Within GGA-PBEsol, orthorhombic SrIrRu intermetallic in Imma is found to have a lowest zone-center optical phonon frequency (negative if imaginary) of -96.09 1/cm.
Within HLE17, SrPdNiAl5 in Imm2 is found to have an electronic density of states near the Fermi level (within about 0.2 eV) of 0.326 states/eV per atom.
Zr2CrAu in P4/mmm (on the lattice of Zr2MoAu) was studied in GGA-PBEsol, where its electronic density of states near the Fermi level (within about 0.2 eV) equals 0.995 states/eV per atom and its average electron speed at the Fermi level equals 3.123 10⁵ m/s.
Within AM05, orthorhombic rhodium germanide Rh7Ge in Pmm2 (remark: doubtful: it includes the strain energy of another functional's geometry) is found to have an E_form of -0.10 eV/atom.
rhombohedral Al6Se3S2 in R-3m (on the lattice of In6Se3S2) was studied in DFT-LDA, where its theoretical E_gap equals 0.00 eV.
Hf2VTe6 in C2/m was studied in BEEF-vdW, where its electronic density of states near the Fermi level (within about 0.2 eV) equals 0.532 states/eV per atom, its spin polarization near E_F equals 66.37 % and its largest single-site spin moment (m_max) equals 1.681 μ_B.
tetragonal indium gallium arsenide In2GaAs3 in I4/mmm was studied in PET-MAD-S 1.6 (machine-learned potential), where its E_form equals -0.07 eV/atom.
orthorhombic HfZrTaNbSn2 in Ama2 was studied in PET-OMAD-S (machine-learned potential), where its G_VRH equals 34.00 GPa, its Hill-averaged Young's modulus equals 93.68 GPa, its maximum phonon frequency at Γ (simulation cell) equals 239.7 1/cm, its ΔE vs. C2 order equals 0.542 meV/atom, its isotropic Poisson ratio (VRH) equals 0.378 and its longitudinal sound speed in the polycrystalline material equals 4.058 km/s.
rhombohedral SrMg2P2O8 in R3m was studied in r2SCAN meta-GGA (remark: doubtful), where its m_h* (harmonic average over directions) equals 4.337 m_0.
Within r2SCAN meta-GGA, trigonal barium manganese tungsten oxide BaMnWO6 in P312 is found to have a cell parameter a of 5.123 Å, a lattice constant c of 5.730 Å, a volumetric mass density of 6.021 g cm⁻³ and a mean distance to the closest neighbouring atom of 1.992 Å.
orthorhombic titanium niobium chromium nitride TiNbCr2N4 in Pmm2 (at 4.5 GPa) was studied in GGA-PBEsol, where its electronic density of states near the Fermi level (within about 0.2 eV) equals 0.354 states/eV per atom, its spin polarization near E_F equals -39.16 % and its largest single-site spin moment (m_max) equals 1.998 μ_B.
K8AgAuBr6 in Immm was studied in r2SCAN meta-GGA, where its electron effective mass equals 0.60 m_0.